- ordered WS0.5Se1.5 [Pmc2_1, no. 26], sheet, 2L: r²SCAN+D3(BJ) (remark: doubtful) valence band maximum below the vacuum level 5.48 eV
- ordered MgZnSi0.5Ge0.5O4 [Cm, no. 8]: MACE-MPA-0 (machine-learned potential) heat of formation -2.24 eV per atom
- CoNiSi2 (100) surface [P2_1, no. 4], 8.8 Å thick layer: PBEsol E_vac − EF 5.04 eV
- ordered Cd0.5Zn0.5O [Cm, no. 8], neutral Zn self-interstitial, +3% biaxial strain in the (10-10) plane of the ordered structure, 36-atom supercell: r2SCAN calculated energy separation between the highest filled and lowest empty states 0.000 eV
- TiW2 [Fmmm], (100) surface, 7.8 Å film: PBEsol E_vac − EF 4.08 eV
- C2NbSi [P3m1, no. 156]: AM05 (remark: doubtful: it includes the strain energy of another functional's geometry) heat of formation 0.05 eV per atom
- ordered Sn0.5Ge0.25Si0.25 (001) surface [C2/m, no. 12], hydrogen-terminated film, 15.0 Å thick: PBE+D3 calculated minimum direct band gap 0.232 eV
- HgZnSe2 [P3m1], Bi substituting for Se (next to 3 Hg and 1 Zn), 1 in 16: vdW-DF-C09 (remark: doubtful: it includes the strain energy of another functional's geometry) substitution energy E_sub 1.73 eV
- MgV2O6 [C2/m], neutral V vacancy, 27-atom cell, from the pure elements: r2SCAN E_f 11.76 eV
- Cd3SSe2 [Cmc2_1, no. 36]: PBEsol+D3 CBM effective mass 0.07 m_e
- Sr2HfTiO6 [I4/m], (100) surface, 11.3 Å film: PBE+U (remark: doubtful: it includes the strain energy of another functional's geometry) surface energy 1.19 J m⁻²
- MgO [Fm-3m], (001) surface, 12.6 Å film: HSE06 CBM depth below vacuum 1.37 eV [observed: MgO (rocksalt, Fm-3m): electron affinity = 0.85 eV (300 K)]
- ordered Sn0.3Ge0.4Si0.3 [Cm, no. 8]: PBEsol calculated energy separation between the highest filled and lowest empty states 0.087 eV
- SnO [Pmn21], sheet, 1 layer: rVV10 CBM depth below vacuum 3.06 eV [observed: SnO (P4/nmm): electron affinity = 3.8 eV (printed film about 4 nm thick, UPS)]
- ordered Sc0.6Al0.2In0.2N [Cmcm, no. 63]: PBE heat of formation -1.22 eV per atom
- L12 PdPt3 (111) surface, 6.9 Å thick layer: LDA (remark: doubtful) density of states within about 0.2 eV of the Fermi energy 2.214 states/eV per atom
- clausthalite (lead selenide), (110)-oriented surface, 8.8 Å thick layer: SevenNet-0 (machine-learned potential) surface energy 0.23 J m⁻²
- lithium nitride hydride (001) surface [I4_1/a, no. 88], 4.9 Å thick layer: r2SCAN surface energy 0.86 J m⁻²
- ordered Ge1.5Si1.5N4 [P-6, no. 174], neutral missing Ge atom, 28-atom supercell, referenced to the pure elements: r2SCAN E_f 9.08 eV
- CHf2N2Zr [I4/mmm, no. 139], Mo substitutional on Zr, 1 out of 5: PBEsol substitution energy E_sub 2.25 eV
- wurtzite zinc telluride (10-10) surface, 3.7 Å thick layer: PBEsol valence band maximum below the vacuum level 5.38 eV [observed: ZnTe (F-43m): ionisation energy = 5.79 eV]
- ordered Mg0.5Zn0.5Ge2O5 [Amm2, no. 38]: PBE density 5.048 g cm⁻³, average nearest-neighbor distance 1.886 Å, cell length a 9.908 Å, cell length b 3.644 Å, unit-cell parameter c 9.842 Å, mean Mg–neighbor distance (6 nearest neighbors) 2.090 Å
- Hf3SSe4Te [P3m1, no. 156], Sb substitutional on Te, 1 out of 4: LDA density of states within about 0.4 eV of the Fermi energy 0.217 states/eV per atom
- Ba4HfZrPb2O12 [I4/mmm]: PW91 heat of formation -2.68 eV per atom